DFT results

Calculations on NaCa<sub>3</sub>AlAs<sub>2</sub>Se<sub>2</sub> (P2<sub>1</sub>/c) with r2SCAN+rVV10 yield a net magnetic moment of 0.0 μB per atom.

Calculations on CsBe<sub>4</sub>P<sub>3</sub> (P4/mmm) (wavelength: 589) with HSE06 with independent particles, at long wavelengths yield a long-wave refractive index by independent particles on HSE06's bands of 2.71 and a long-wave birefringence by independent particles on HSE06's bands of 0.108.

With PET-MAD corrected by r2SCAN, by classical dynamics, we obtain for CuThNS (R-3m) (element: Cu, temperature: 600, vacancies: 4) a log10 of Cu's tracer diffusion coefficient (or its upper limit) at 600 K with 4% of its sites empty, in dynamics under a potential corrected by DFT of -6.47 cm²/s, a log10 of Cu's ionic conductivity (or its upper limit) at 600 K with 4% of its sites empty, in dynamics under a potential corrected by DFT of -1.43 S/cm and an activation energy of Cu's diffusion with 4% of its sites empty, in dynamics under a potential corrected by DFT of 0.33 eV.

With r2SCAN+rVV10, we obtain for CdZn<sub>2</sub>S<sub>3</sub> (Cc) a share of the equilibrium shape on its main form of face of 33 % and a sphericity of the equilibrium shape of 0.90.